Task: estimate the r2SCAN+U result for CaLa3Mn2TiNbO12 in P21.
Answer: bulk modulus K 153 GPa

Task: estimate the r2SCAN result for Cr3Ni3Pd in Cmmm.
Answer: total magnetic moment per atom 0.14 μ_B/atom

Task: estimate the r2SCAN+rVV10 result for RhMo2Te4 in P63/mmc.
Answer: E_form -0.06 eV atom⁻¹

Task: estimate the r2SCAN result for LiMgH3 in R-3.
Answer: total magnetic moment per atom 0.00 μ_B/atom

Q: What does r2SCAN give for Ag(BF4)F in P4/n?
A: The largest atomic magnetic moment is 0.40 Bohr magnetons, the saturation magnetization is 0.00 T and the energy of the lowest non-ferromagnetic order relative to the ferromagnetic state is -36 meV per magnetic atom.

Task: estimate the r2SCAN+U result for Cu2ZnMn(AsO4)2 in P1.
Answer: E_form -1.37 eV atom⁻¹

Q: What does r2SCAN+U give for Al2VO4 in R-3m?
A: The largest atomic magnetic moment is 2.15 Bohr magnetons, the saturation magnetization is 0.00 T, the magnitude of the spin polarisation P at the Fermi energy is 0.00 % and the energy of the lowest non-ferromagnetic order relative to the ferromagnetic state is -165 meV per magnetic atom.

Task: estimate the r2SCAN+rVV10 result for AgSbSe in P-1.
Answer: V/N 26.6 Å³ per atom

Q: What does r2SCAN give for Mn13Pd7Si in Imm2?
A: The modulus of rigidity (G) is 43 GPa and the E-modulus is 114 GPa.

Task: estimate the r2SCAN result for CuSc2S4 in Fd-3m.
Answer: average discharge voltage to a 0.05 V cutoff vs. Li metal 0.89 V, Li storage capacity down to 0.05 V 761 mAh/g and ΔV/V_0 after Li uptake to a lower cutoff of 0.05 V 73 %

Task: estimate the HSE06 result for SrPrInSnO6 in Pc (remark: 4f levels left out).
Answer: calculated minimum direct energy gap 4.14 eV and calculated E_g (with SOC) 4.13 eV

Q: What does r2SCAN give for HfMo4C5 in R-3m?
A: The E_form is -0.30 eV atom⁻¹.

Task: estimate the r2SCAN result for MgO in Fm-3m.
Answer: calculated density 3.60 g/cm³ and cohesion energy 5.25 eV atom⁻¹
When it is measured, the density is 3.58 g/cm³ (Irtran 5) and the cohesive energy is 1000 kJ/mol (enthalpy of atomization).

Task: estimate the r2SCAN+rVV10 result for MgCN2 in Pnma.
Answer: V/N 10.4 Å³ per atom

Task: estimate the r2SCAN+rVV10 result for Ba2Hg6ScCr3Os4O24 in R-3.
Answer: energy lowering from the most stable collinear to a non-collinear spin structure 5.9 meV per magnetic atom, frozen-geometry noncollinear (NCL) energy gain 7.8 meV per magnetic atom, noncoplanar stabilization energy relative to the most stable coplanar or collinear spin configuration 2.3 meV per magnetic atom, stabilization energy of the most stable spin configuration found, collinear or not, relative to the trial's own configuration 5.9 meV per magnetic atom, ∠(S_i, S_j) for the closest spins that are neither parallel nor antiparallel 152 ° and net magnetization per magnetic atom after relaxation of the spin directions 0.53 Bohr magnetons

Task: estimate the r2SCAN+U+rVV10 result for Mn2FeWO6 in P1.
Answer: total magnetic moment per atom 0.00 μ_B/atom

Q: What does r2SCAN+rVV10 give for orthorhombic magnesium germanium nitride in Pna21?
A: The modulus of rigidity (G) is 91 GPa and the E-modulus is 231 GPa.

Task: estimate the r2SCAN result for LaY2RhAl3Si2 in Amm2.
Answer: V/N 20.3 Å³ per atom

Q: What does r2SCAN give for YZr5O9Se2F in Pmm2?
A: The bulk modulus K is 78 GPa.

Task: estimate the r2SCAN+U result for Li3Cu3MgNiO8 in R-3m.
Answer: E_form -1.48 eV atom⁻¹

Q: What does r2SCAN give for Li2Hf2IrPtAlSn(01-15) in R3m (remark: may be polar)?
A: The surface energy is 1.72 J m⁻².

Task: estimate the r2SCAN result for FrAu in Pm-3m.
Answer: total magnetic moment per atom 0.00 μ_B/atom

Q: What does revTPSS give for Mg2PdPt in I4/mmm?
A: The calculated density is 9.39 g/cm³ and the density of states at the Fermi energy is 0.22 per eV per atom.

Task: estimate the r2SCAN result for ZnGeSiO5 in Pc.
Answer: V/N 15.0 Å³ per atom

Q: What does r2SCAN give for VPd6Sb(111) in Fm-3m?
A: The surface energy is 1.36 J m⁻².

Q: What does r2SCAN give for Ni9Sn in P-3m1?
A: The E_form is 0.00 eV atom⁻¹.

Task: estimate the r2SCAN result for BaMnSc2S5 in Pnnm.
Answer: V/N 22.4 Å³ per atom

Task: estimate the r2SCAN+U result for ferric fluoride (FeF3) in P2221.
Answer: total magnetic moment per atom 0.00 μ_B/atom

Q: What does r2SCAN give for LiAg2VO4 in Cc?
A: The total magnetic moment per atom is 0.00 μ_B/atom.

Q: What does r2SCAN give for Zr2Co3RhIn2 in Pn-3m?
A: The E_form is -0.44 eV atom⁻¹.

Q: What does r2SCAN give for Zn2Ti3O8 in P-4?
A: The E_form is -2.64 eV atom⁻¹.

Task: estimate the RPBE result for Sc2S3 in R-3 (compare: structure).
Answer: RPBE band gap 1.55 eV
In the lab, Sc2S3 (Fddd) shows a band gap of 2.8 eV.